Calculated properties

compound  symmetry  system  functional  result
AlTa2C  No. 194  Os substitutional on C (Os_C)  DFT-r2SCAN  magnetic moment of Os 0 μB; relaxation volume 8.6 Å³; shortest Os-C distance 2.12 Å; shortest Os-Ta distance 2.58 Å
Al  Fm-3m  Os migration by the vacancy mechanism, on Al's site, paired with a vacancy of Al  DFT-r2SCAN  magnetic moment of Os (at the transition state) 0 μB; relaxation volume (at the transition state) -3.7 Å³; shortest Os-Al distance (at the transition state) 2.43 Å